Formula & System & Theory & Remark & Oxygen-17 quadrupolar coupling C_Q [MHz] \\
\hline
InGaZnO$_{4}$ (amorphous, quench rate = 3 K/ps) & O atom (bonded to 1 In and 3 Ga; 3.57 Å from the defect) at an O vacancy holding two H (charge 0; as two H on metals; the missing O was bonded to 3 In and 1 Zn; nearest metals Zn at 1.9 Å, In at 2.2 Å, In at 2.2 Å, In at 2.3 Å and Ga at 3.1 Å) & LAK on r2SCAN geometries & such values missed their lab check; a learned potential made the glass & -2.75 \\